DFT results

an O vacancy with added 2 F near the interface of amorphous Al2O3 on β-Ga2O3(-201), 1.1 Å into the β-Ga2O3 from interface 1 / hybrid DFT (HSE06) (remark: one site in one model; shallow levels aren't counted; includes a wider rearrangement of the stack) / stable charge with the Fermi level at the VBM of β-Ga2O3 2 e / stable charge with the Fermi level at the CBM of β-Ga2O3 0.00 e